When TeO3 in P6322 is calculated with HSE06 with spin-orbit coupling where it matters, at 300 K, the density-of-states mass of the electrons in HSE06 is 0.26 mₑ.

We ran HSE06 on diamond-cubic Ge and found that its density-of-states mass of the electrons in HSE06 is 0.57 mₑ, its complexity factor of the electrons in HSE06 is 9.8, its electron mass in HSE06, in the lightest direction is 0.12 mₑ, its electron mass in HSE06, in the heaviest direction is 0.12 mₑ, its least vertical distance from the electrons' band to the next, near its edge, in HSE06 is 2.18 eV and its assured complexity factor of the electrons in HSE06 is 1.